First-principles data

crystal	system	method	remark	TS energy (relative to the isolated molecule and bare glass) [eV]
amorphous ZrSiO4	reaction Si-O + NH3 → Si-NH2 + H-O of one molecule with one Si-O bond, at one 1.64 Å bond picked as typical, with the attacked Si bonded to 4 O, and the leaving O to 2 Si at an angle of 120° to the bond	rev-vdW-DF2 on r2SCAN+rVV10 geometries	barely checked against measurements; a learned potential made the glass; other bonds change too; probably about 0.2 eV too low, to judge by coupled cluster on molecules; the search is unsure in glasses with a metal; the highest of 2 saddles	1.93